Calculations on a neutral Ta-on-Hf antisite (TaHf) in a sheet of TaZrHfSe6 (36-atom supercell) with r2SCAN-L yield a density of states within about 0.4 eV of the Fermi energy of 0.365 states/eV per atom.

With rev-vdW-DF2, we obtain for Ca2Pt3InGa4 in P-4m2 a density of states within about 0.4 eV of the Fermi energy of 0.451 states/eV per atom.

Calculations on Pb incorporated on the Ru sublattice (PbRu) (site 2 of 2) in Ru2Si in Pnma (1-in-16 replacement) with r2SCAN+rVV10 yield a density of states within about 0.4 eV of the Fermi energy of 0.679 states/eV per atom.

Calculations on a neutral vanadium vacancy defect (Va_V) in Pt6VZr in P4/mmm (32-atom supercell) with r²SCAN yield a density of states within about 0.4 eV of the Fermi energy of 0.662 states/eV per atom, a spin polarization around the Fermi energy of 32.19 %, a total spin magnetic moment of the cell of 3.339 Bohr magnetons and a maximum atom-resolved spin moment of 1.669 Bohr magnetons.

With rVV10, we obtain for AuClF in C2/c a density of states within about 0.4 eV of the Fermi energy of 0.449 states/eV per atom and an energy relative to the composition-weighted average of AuF2 and AuCl2 in their Cmce forms of -3.575 meV per atom.

Calculations on Ga5IrZr3 in P31m with r²SCAN yield a density of states within about 0.4 eV of the Fermi energy of 0.405 states/eV per atom.

With HSE12+SOC, we obtain for Bi2RuCaO8 in P2/m a density of states within about 0.4 eV of the Fermi energy of 0.108 states/eV per atom.

Calculations on Cl substituting for S (site 2 of 2) in Y4GaAsS2 in P2/m (1 in 8) with PBEsol yield a density of states within about 0.4 eV of the Fermi energy of 0.349 states/eV per atom.

Calculations on Nb incorporated on the Ta sublattice (NbTa) (site 2 of 2) in IrTa in Pmma (with 4.17% niobium) with PBEsol yield a density of states within about 0.4 eV of the Fermi energy of 0.755 states/eV per atom.

With r2SCAN+D3(BJ), we obtain for Ta2HfTe6 in C2/m a density of states within about 0.4 eV of the Fermi energy of 0.491 states/eV per atom.

With r²SCAN, we obtain for Sb incorporated on the As sublattice (SbAs) in Nb3AsSe3 in P63/m (1-in-4 replacement) a density of states within about 0.4 eV of the Fermi energy of 0.444 states/eV per atom.

With HSE06, we obtain for neutral B at an interstitial site (B_i) in Al3Zn2 in P-3m1 (35-atom supercell) a density of states within about 0.4 eV of the Fermi energy of 0.284 states/eV per atom.

With MS1, we obtain for Lu2Y6O in Fm-3m a density of states within about 0.4 eV of the Fermi energy of 1.243 states/eV per atom.

Calculations on CaCoPdGe2 in I-4m2 with PBEsol yield a density of states within about 0.4 eV of the Fermi energy of 0.618 states/eV per atom, a spin polarization around the Fermi energy of 3.14 % and a maximum atom-resolved spin moment of 0.631 Bohr magnetons.

Calculations on B incorporated on the C sublattice (BC) (site 4 of 7) in Zr3Hf4C7 in Cm (1-in-21 replacement) with r2SCAN+D3(BJ) yield a density of states within about 0.4 eV of the Fermi energy of 0.153 states/eV per atom.

Calculations on Ca incorporated on the Sr sublattice (CaSr) in Ni4Sr3Sb4 in I-42m (1-in-9 replacement) with optB88-vdW yield a density of states within about 0.4 eV of the Fermi energy of 0.680 states/eV per atom.